LDA run on (101̄0) wurtzite LiBr surface (P6₃mc), 7.2 Å thick layer finished: conduction band minimum below the vacuum level = 2.72 eV
PET-OMat-S (machine-learned potential) run on BeHgGeSe₄ (I4̄), Ge-site Al (Al_Ge), 1 in every 5 substituted finished: substitution energy = -0.98 eV
PBEsol run on (0001) Sr₂PtIn₆ surface (P3̄m1), 12.6 Å thick layer (remark: doubtful) finished: near-Fermi-level density of states (DOS, window half-width ≈ 0.2 eV) = 0.738 states/eV per atom
SOGGA run on (010) CaBi₂O₄ surface (Fdd2), 11.9 Å thick layer (remark: doubtful: it includes the strain energy of another functional's geometry) finished: surface energy σ = 0.48 J/m²
HSE06 run on Hf₄TaNb₃N₈ (Pm), neutral Ta antisite on the Nb site (Ta_Nb) (site 1 of 3), supercell size: 32 atoms finished: near-Fermi-level density of states (DOS, window half-width ≈ 0.4 eV) = 0.180 states/eV per atom
r2SCAN+SOC run on Ta2Si (I4/mcm), Nb substituting for Si, 1 in 8 finished: substitution energy = 4.19 eV
PBE0 run on calcium titanate-type MgAl₂O₄, O-site Ge (Ge_O) (next to 3 Al), 1 in every 24 substituted finished: calculated maximum gap around the Fermi energy = 3.181 eV, calculated highest occupied to lowest unoccupied eigenvalue gap = 2.494 eV
r2SCAN run on (010) Al₅P₂As₂Sb surface (Cm), 6.0 Å thick layer finished: surface energy σ = 0.88 J/m²